DFT results

With DFT-PBEsol, we obtain for the Mn impurity on the (111) surface of cubic Rh (Fm-3m, no. 225) (unreconstructed, with the B step (close-packed, with a triangular microfacet), on the vicinal (332) surface with terraces 12.3 Å wide, one Mn per 8.0 Å of step, with Mn as an adatom on the terrace, in an hcp hollow) a local magnetic moment on Mn of 3.9 Bohr magnetons. With RPBE on r2SCAN geometries, we obtain for Mn_Ta in hexagonal AlTa2C (P6_3/mmc, no. 194) a local magnetic moment on Mn of 2.80 Bohr magnetons. Calculations on the substitutional Mn-P pair (both on Cu sites) in cubic Cu (Fm-3m, no. 225) (108-site supercell, 2.56 Å apart, on lattice sites 2.53 Å apart, sharing 4 host neighbours) with DFT-r2SCAN yield a local magnetic moment on Mn of 3.86 Bohr magnetons and a local magnetic moment on P of 0.01 Bohr magnetons. Calculations on a pair of substitutional manganese atoms on the Ru sublattice of hexagonal Ru (P6_3/mmc, no. 194) (96-site supercell, 3.78 Å apart, on lattice sites 3.79 Å apart, sharing 4 host neighbours, parallel moments) with DFT-r2SCAN (remark: the functionals find different magnetic states; this functional magnetizes the host in some of these cells, perhaps spuriously) yield a local magnetic moment on Mn of 3.21 Bohr magnetons. With DFT-r2SCAN, we obtain for vacancy-mediated migration of manganese in hexagonal Zr (P6_3/mmc, no. 194) (on Zr's site, paired with a vacancy of Zr) a Mn magnetic moment at the saddle point of 4.10 Bohr magnetons, a transition-state relaxation volume of -14.8 Å^3 and a nearest manganese-zirconium distance at the transition state of 2.73 Å.